First-principles data

At the DD-PBE0 level, rhombohedral Ag2SnCl6 (R-3) (-2% biaxial strain in the (0001) plane) shows a calculated smallest valence-to-conduction band gap at the same k-point of 3.981 eV.

At the DFT-r2SCAN level, MnCdGe2As4 (I-4) shows a maximum local spin moment of 4.272 Bohr magnetons.

According to DFT (LDA), orthorhombic Ca2Zn4AlGa3 (C222) has an atomic volume of 18 Å3/atom.

According to DFT-HSE06, Cd6Se5S (P-62m) has a calculated smallest valence-to-conduction band gap at the same k-point of 0.947 eV.